DFT results

RhFe4Zr5 (space group P4/mmm) by r²SCAN → cell volume per atom 17 Å³/atom
AlCuLaSi2 (space group I-4m2), (100) facet, 8.1 Å thick film by HSE06 (remark: doubtful) → DOS near EF (about ±0.2 eV) 0.245 states/eV per atom
AlLa2Si, (110) surface slab, thickness: approx. 10 Å, indexing: ordered cell, substitution: Y for outermost La by r²SCAN → work function φ 3.0 eV
OsRuSrO6 (space group P312), nitrogen dopant on an oxygen site (NO), doped with 2.78% nitrogen by r²SCAN (remark: doubtful) → M_tot per cell 1 Bohr magnetons, maximum local spin moment 1.458 Bohr magnetons